InPt2 (I4/mmm, tetragonal), at 15 GPa by rVV10 (remark: doubtful: it includes the strain energy of another functional's geometry) => enthalpy relative to the P63/mmc phase 51.66 meV/atom
δ′-niobium(III) nitride, at 1.5 GPa, starting from the NiAs-type structure by WC (remark: doubtful: it includes the strain energy of another functional's geometry) => enthalpy relative to the P63/mmc phase -35.02 meV/atom
elemental manganese (Im-3m, cubic), at 10 GPa by DFT-PBEsol (remark: doubtful) => enthalpy relative to the P63/mmc phase 108.5 meV/atom
GaMn3 (Pmm2, orthorhombic), at 4 GPa by BEEF-vdW (remark: doubtful: it includes the strain energy of another functional's geometry) => enthalpy relative to the P63/mmc phase 83.39 meV/atom